Calculated properties

orthorhombic MgZnSn$_{4}$O$_{10}$ in Amm2 (-2% biaxial strain in the (001) plane) was studied in r²SCAN, where its E$_{strained}$ − E$_{unstrained}$ equals 9.779 meV atom⁻¹ and its average in-plane normal stress (+ tensile, − compressive) equals -5.882 GPa.
monoclinic ZrTiN$_{2}$O in Cc (-1% biaxial strain in the (001) plane) was studied in PET-OMAD-S+D3(BJ) (machine-learned potential), where its E$_{strained}$ − E$_{unstrained}$ equals 3.202 meV atom⁻¹ and its average in-plane normal stress (+ tensile, − compressive) equals -4.600 GPa.
Within MACE-MPA-0+D3(BJ) (machine-learned potential), chalcopyrite CGSe in I-42d (+0.5% biaxial strain in the (001) plane) is found to have an E$_{strained}$ − E$_{unstrained}$ of 0.216 meV atom⁻¹ and an average in-plane normal stress (+ tensile, − compressive) of 0.320 GPa.
Within SevenNet-0 (machine-learned potential), orthorhombic MnFePtPd in Cmmm (-2% biaxial strain in the (001) plane) (remark: doubtful: it relaxed to a cell whose proportions differ from the given one's by over 8%) is found to have an E$_{strained}$ − E$_{unstrained}$ of 14.76 meV atom⁻¹ and an average in-plane normal stress (+ tensile, − compressive) of -8.515 GPa.
Within GGA-PBEsol, ilmenite lithium metaniobate (+2.4% biaxial strain in the (10-10) plane, other dimensions held) is found to have an E$_{strained}$ − E$_{unstrained}$ of 6.194 meV atom⁻¹ and an average in-plane normal stress (+ tensile, − compressive) of 4.058 GPa.
Within SevenNet-0 (machine-learned potential), Zr$_{2}$CSn MAX phase in P6$_{3}$/mmc (+1.5% biaxial strain in the (0001) plane, other dimensions held) is found to have an E$_{strained}$ − E$_{unstrained}$ of 6.268 meV atom⁻¹ and an average in-plane normal stress (+ tensile, − compressive) of 3.536 GPa.
rutile tantalum(IV) oxide in P4$_{2}$/mnm (+1% biaxial strain in the (001) plane) was studied in PET-MAD-S 1.6 (machine-learned potential), where its E$_{strained}$ − E$_{unstrained}$ equals 2.869 meV atom⁻¹ and its average in-plane normal stress (+ tensile, − compressive) equals 3.982 GPa.
orthorhombic LuGaPAs in Pmm2 (-1.6% biaxial strain in the (010) plane) was studied in GGA-PBE, where its E$_{strained}$ − E$_{unstrained}$ equals 4.306 meV atom⁻¹ and its average in-plane normal stress (+ tensile, − compressive) equals -1.642 GPa.